Q: What does GGA-PBEsol give for P42/nmc-phase ZrO2 whose cation sites are 6.25% In and whose O sites are 1.56% vacant, the vacancies compensating the dopant (in-plane cell vectors of the polar phase's (001) plane scaled by 0% biaxial strain, own orientation of lowest energy, one special quasi-random Zr30In2O63 cell) (remark: the same calculation in r2SCAN+rVV10 missed its lab check)?
A: The average clamped static dielectric constant is 55.9, the static permittivity normal to the film at fixed strain, with its fourfold axis in the film's plane is 76.1, the lowest principal static dielectric constant at constant strain is 20.1, the intermediate principal clamped static permittivity ε^S is 67.7 and the maximum principal value of the clamped static dielectric tensor (constant strain) is 80.0.

Task: estimate the GGA-PBEsol result for polar orthorhombic (Pca21) HfO2 with La on 6.25% of the cation sites and compensating vacancies on 1.56% of the O sites ((111) film at -1% biaxial strain, one quasi-random Hf30La2O63 cell) (remark: not checked against measurements).
Answer: average clamped static dielectric constant 22.7, out-of-plane static relative permittivity of the film, strain-clamped 23.7, ε∞ (mean) 5.12, static k value along the long a-axis at fixed strain 20.5, static dielectric constant along b at fixed strain 24.2 and ε33^S (static, polar axis c) 23.3

Task: estimate the HSE result for monoclinic HfO2, space group P21/c, with Sn substituted on 6.25% of the cation sublattice (fully relaxed, single Hf30Sn2O64 SQS).
Answer: average clamped static dielectric constant 17.1, lowest principal static dielectric constant at constant strain 14.3, intermediate principal clamped static permittivity ε^S 17.6 and maximum principal value of the clamped static dielectric tensor (constant strain) 19.4

Task: estimate the DFT-LDA result for monoclinic Hf0.5Zr0.5O2, space group P21/c, with Ce substituted on 6.25% of the cation sublattice (in-plane cell vectors of the polar phase's (001) plane scaled by -2% biaxial strain, own orientation of lowest energy, one special quasi-random Hf15Zr15Ce2O64 cell) (remark: not checked against measurements).
Answer: average clamped static dielectric constant 18.5, static permittivity normal to the film at fixed strain, with its long axis along the film's normal and its twofold axis in the film's plane 15.8, ε∞ (mean) 5.32, lowest principal static dielectric constant at constant strain 15.6, intermediate principal clamped static permittivity ε^S 19.2 and maximum principal value of the clamped static dielectric tensor (constant strain) 20.6

Task: estimate the DFT-LDA result for P42/nmc-phase Hf0.5Zr0.5O2 whose cation sites are 9.38% Cd and whose O sites are 4.69% vacant, the vacancies compensating the dopant (fully relaxed, single Zr15Hf14Cd3O61 SQS) (remark: the same calculation in r2SCAN+rVV10 missed its lab check; the tetragonal cell is distorted, and is tetragonal only on average; the cell is held, and may deform if free).
Answer: average clamped static dielectric constant 32.9, lowest principal static dielectric constant at constant strain 24.3, intermediate principal clamped static permittivity ε^S 31.3 and maximum principal value of the clamped static dielectric tensor (constant strain) 43.1

Q: What does GGA-PBEsol give for P42/nmc-phase ZrO2 whose cation sites are 3.12% Mg and whose O sites are 1.56% vacant, the vacancies compensating the dopant (in-plane cell vectors of the polar phase's (111) plane scaled by +2% biaxial strain, own orientation of lowest energy, one special quasi-random Zr31MgO63 cell) (remark: the same calculation in r2SCAN+rVV10 missed its lab check; the tetragonal cell is distorted, and is tetragonal only on average)?
A: The average clamped static dielectric constant is 41.2, the static ε^S33 in the film frame, fourfold axis at ~55° to the film normal is 29.7, the lowest principal static dielectric constant at constant strain is 21.4, the intermediate principal clamped static permittivity ε^S is 38.1 and the maximum principal value of the clamped static dielectric tensor (constant strain) is 64.0.

Q: What does DFT-LDA give for Pca2₁ Hf0.5Zr0.5O2 with 6.25% Sb on cation sites, compensated by vacancies on 1.56% of O sites (fully relaxed, single Hf15Zr15Sb2O63 SQS)?
A: The average clamped static dielectric constant is 23.9, the static k value along the long a-axis at fixed strain is 21.6, the static dielectric constant along b at fixed strain is 25.7 and the ε33^S (static, polar axis c) is 24.5.

Q: What does r²SCAN give for P42/nmc-phase ZrO2 whose cation sites are 6.25% Sr and whose O sites are 3.12% vacant, the vacancies compensating the dopant (in-plane cell vectors of the polar phase's (111) plane scaled by +2% biaxial strain, own orientation of lowest energy, one special quasi-random Zr30Sr2O62 cell) (remark: the same calculation in r2SCAN+rVV10 missed its lab check; the tetragonal cell is distorted, and is tetragonal only on average; linear only in small fields)?
A: The average clamped static dielectric constant is 36.4, the static ε^S33 in the film frame, fourfold axis at ~55° to the film normal is 25.3, the lowest principal static dielectric constant at constant strain is 23.7, the intermediate principal clamped static permittivity ε^S is 29.0 and the maximum principal value of the clamped static dielectric tensor (constant strain) is 56.4.